Calculated properties

compound, space group, system, theory, remark, result, experiment
Mn₃Be, "Fm-3m, cubic", -, r²SCAN, -, calculated density 5.61 g/cc; energy above the convex hull of competing phases 106 meV per atom; cohesive energy Ec 3.36 eV per atom; electronic density of states at the Fermi level N(EF) 0.64 per eV per atom, -
AlTiS₃, "I4₁/amd, tetragonal", -, r2SCAN+rVV10, the magnetic order is undecided, total magnetic moment per atom 0.0 μ_B/atom, -
CrV₃O₈, "P-1, triclinic", transition: Curie, "HSE06 fit to orders, Monte Carlo", -, HSE06 Curie temperature by total-energy mapping 62 K, -
Zr2Mn3Ge, P63/mmc, (21-30) surface, r²SCAN, -, surface formation energy 1.8 J m⁻², -
LiMnRhO4, P4122, element: Li, HSE, -, average lithium binding energy 4.85 eV; average potential vs. Li metal for complete Li removal 4.85 V; relative volume increase over the lattice with all lithium extracted -0.3 %; calculated Eg of the Li-free host 1.56 eV, -
TeSeO₄(110), "Ima2, orthorhombic", -, r²SCAN, -, surface formation energy 0.4 J m⁻², -
Ca₃CuNi₂N₃, "Cccm, orthorhombic", -, GGA-PBEsol, -, shear modulus 57 GPa; elastic modulus 145 GPa, -
Ti₃VN₄, "Pm-3m, cubic", -, r2SCAN-L, -, ΔEf -1.7 eV per atom, -
HfVF₆, "R-3, rhombohedral", -, r²SCAN, -, compression modulus 7 GPa, -
Ca2TiVN4, P21/m, (10-1) surface, r²SCAN, -, WF 2.3 eV, -
SnO₂ (tin(IV) oxide), "I4/m, tetragonal", -, r2SCAN+U+rVV10, -, calculated density 5.58 g/cc, SnO2 (P42/mnm): density = 6.95 g/cm³ (298 K)
Bi₂SiS₅, "C2/c, monoclinic", -, r2SCAN+rVV10, -, total magnetic moment per atom 0.0 μ_B/atom, -